{"formula": "amorphous Si3N4 with 4.3 NH2 and 4.3 NH per nm²", "case": "bis(2,4-dimethylpentadienyl)ruthenium adsorbed on a full inhibitor layer of acetylacetone (enol) (bound by Hacac + NH2* → C5H7O2* + NH3; 3.4 per nm²), less one molecule per cell,, 1.16 nm² cell", "xc": "transition-state theory on r²SCAN+rVV10", "remark": "not checked against measurements; one patch of a glass that a learned potential made; the slab has a lower form; with estimated vibrations", "Arrhenius activation energy for molecular desorption (250 °C) [eV]": 0.74, "log10(A_des / s⁻¹) for molecular desorption at 250 °C": 18.9, "150 °C rate constant for desorption as the intact molecule, as log10(k/s⁻¹)": 10.1, "250 °C rate constant for desorption as the intact molecule, as log10(k/s⁻¹)": 11.8, "350 °C rate constant for desorption as the intact molecule, as log10(k/s⁻¹)": 12.9}
{"formula": "noncrystalline SiO2 with a surface Si-CH3 concentration of 4.1 per nm²", "case": "aniline adsorbed, slab cell with a surface area of 1.45 nm²", "xc": "transition-state theory on optB88-vdW//r²SCAN+rVV10", "remark": "not checked against measurements; one patch of a glass that a learned potential made; the slab may have a lower form", "Arrhenius activation energy for molecular desorption (250 °C) [eV]": 0.93, "150 °C rate constant for desorption as the intact molecule, as log10(k/s⁻¹)": 5.8, "250 °C rate constant for desorption as the intact molecule, as log10(k/s⁻¹)": 8.0, "350 °C rate constant for desorption as the intact molecule, as log10(k/s⁻¹)": 9.4, "450 °C rate constant for desorption as the intact molecule, as log10(k/s⁻¹)": 10.4}
{"formula": "pristine W(110)", "case": "bis(ethylcyclopentadienyl)ruthenium adsorbed on a full inhibitor layer of 3-hexyne (bound by hexyne → C6H9* + ½ H2; 3.4 per nm²), slab cell with a surface area of 1.48 nm²", "xc": "transition-state theory on optB88-vdW//r²SCAN+rVV10", "remark": "not checked against measurements; with estimated vibrations", "Arrhenius activation energy for molecular desorption (250 °C) [eV]": 0.85, "150 °C rate constant for desorption as the intact molecule, as log10(k/s⁻¹)": 8.1, "250 °C rate constant for desorption as the intact molecule, as log10(k/s⁻¹)": 10.1, "350 °C rate constant for desorption as the intact molecule, as log10(k/s⁻¹)": 11.4}
{"formula": "bare Ru(0001)", "case": "tetraisopropoxohafnium adsorbed, 1.57 nm² cell", "xc": "transition-state theory on r²SCAN+rVV10", "Arrhenius activation energy for molecular desorption (250 °C) [eV]": 3.54, "log10(A_des / s⁻¹) for molecular desorption at 250 °C": 22.3, "150 °C rate constant for desorption as the intact molecule, as log10(k/s⁻¹)": -19.9, "250 °C rate constant for desorption as the intact molecule, as log10(k/s⁻¹)": -11.8, "350 °C rate constant for desorption as the intact molecule, as log10(k/s⁻¹)": -6.3, "450 °C rate constant for desorption as the intact molecule, as log10(k/s⁻¹)": -2.4}
{"formula": "non-crystalline Al2O3 with 7.2 surface OH groups per square nanometer", "case": "acetylacetone (enol) adsorbed, slab cell with a surface area of 1.11 nm²", "xc": "transition-state theory on r²SCAN+rVV10", "remark": "not checked against measurements; one patch of a glass that a learned potential made; the slab has a lower form", "Arrhenius activation energy for molecular desorption (250 °C) [eV]": 1.32, "log10(A_des / s⁻¹) for molecular desorption at 250 °C": 18.9, "150 °C rate constant for desorption as the intact molecule, as log10(k/s⁻¹)": 3.1, "250 °C rate constant for desorption as the intact molecule, as log10(k/s⁻¹)": 6.1, "350 °C rate constant for desorption as the intact molecule, as log10(k/s⁻¹)": 8.2, "450 °C rate constant for desorption as the intact molecule, as log10(k/s⁻¹)": 9.6}
{"formula": "amorphous HfO2 with 6.7 OH per nm²", "case": "HfCl4 adsorbed on a full inhibitor layer of iodoethane (bound by EtI → C2H5* + I*; 1.7 per nm²), less one molecule per cell,, 1.19 nm² cell", "xc": "transition-state theory on ωB97M-V//r²SCAN+rVV10", "remark": "not checked against measurements; one patch of a glass that a learned potential made; with estimated vibrations", "Arrhenius activation energy for molecular desorption (250 °C) [eV]": 2.66, "150 °C rate constant for desorption as the intact molecule, as log10(k/s⁻¹)": -13.6, "250 °C rate constant for desorption as the intact molecule, as log10(k/s⁻¹)": -7.5, "350 °C rate constant for desorption as the intact molecule, as log10(k/s⁻¹)": -3.4}
{"formula": "non-crystalline TiO2 with 4.1 surface OH groups per square nanometer", "case": "tricarbonyl(trimethylenemethane)ruthenium adsorbed on a full inhibitor layer of pyridine (bound by pyridine + H* → C5H6N*; 1.4 per nm²), less one molecule per cell,, slab cell with a surface area of 1.46 nm²", "xc": "transition-state theory on HSE06-D3(BJ)//r²SCAN+rVV10", "remark": "not checked against measurements; one patch of a glass that a learned potential made; with estimated vibrations", "Arrhenius activation energy for molecular desorption (250 °C) [eV]": 0.67, "150 °C rate constant for desorption as the intact molecule, as log10(k/s⁻¹)": 9.6, "250 °C rate constant for desorption as the intact molecule, as log10(k/s⁻¹)": 11.1, "350 °C rate constant for desorption as the intact molecule, as log10(k/s⁻¹)": 12.1}